amorphous HfO2 surface with 6.7 nm⁻² OH, modified by OH→Cl replacement at 6.7 nm⁻², recoil ejection of HfCl4 from the surface, kick along the outward normal to the group HfCl4 as a whole with ligands that it shared with its neighbours, which has 2 Hf-O and 4 Cl-Hf bonds to the surface and whose Hf lies 2.37 Å below the highest atom, 1.19 nm² cell at 0 K by r2SCAN molecular dynamics (remark: not checked against measurements; a learned potential made the glass) → estimated asymptotic outward kinetic energy of HfCl4 for an initial recoil energy of 11.8 eV 0.36 eV, estimated asymptotic outward kinetic energy of HfCl4 for an initial recoil energy of 12.45 eV 1.02 eV, estimated asymptotic outward kinetic energy of HfCl4 for an initial recoil energy of 18.62 eV 6.52 eV